formula  space group  system  theory  result
Mo$_3$Ti$_4$ (10$\bar{1}$1) surface  R$\bar{3}$m, no. 166  11.3 Å film  r2SCAN+SOC  theoretical E$_g$ 0.00 eV
CoCrAs2  Pmn21  -  HSE06  net magnetic moment μ 0.85 μB per atom
RuPt5  P4/mmm  -  r²SCAN  density of states N(E) averaged over approximately E$_F$ ± 0.2 eV 1.327 states/eV per atom
EuLiPSe$_4$  Ama2, no. 40  -  MS-B86bl  density of states N(E) averaged over approximately E$_F$ ± 0.4 eV 1.228 states/eV per atom; spin polarization near the Fermi level 96.73 %; largest local magnetic moment (spin contribution) 6.603 Bohr magnetons
Ti$_2$HfSb (001) surface  Cmcm, no. 63  3.9 Å film  HSE06  theoretical E$_g$ 0.00 eV
AlInSe$_2$ (010) surface  P$\bar{1}$, no. 2  15.1 Å film  r²SCAN  theoretical E$_g$ 1.36 eV
LaTa6Sn6  P6/mmm  neutral Sn vacancy (site 3 of 3), 26-atom cell, from the pure elements  r2SCAN+SOC  defect formation energy 3.59 eV
Zn$_3$Ti$_3$N  Fd$\bar{3}$m, no. 227  Mo atom occupying a Ti lattice site (MoTi), 1 in 12  r2SCAN+SOC  density of states N(E) averaged over approximately E$_F$ ± 0.4 eV 0.604 states/eV per atom